Calculated properties

Si(100)-(2×1), with one NH2 and one H on each dimer, and every NH2 on the same side of the row, recoil ejection of SiH from the surface, SiH with 3 Si-Si bonds to the surface given 9.659 eV of translational energy straight out along the normal, its Si starting 2.28 Å under the highest atom, single run in a 1.18 nm² cell at 0 K / r2SCAN molecular dynamics / net restoring force F acting on the recoiling SiH at 80.19 fs: 0.55 eV/Å / net restoring force F acting on the recoiling SiH at 102.65 fs: 0.57 eV/Å / net restoring force F acting on the recoiling SiH at 131.22 fs: 0.19 eV/Å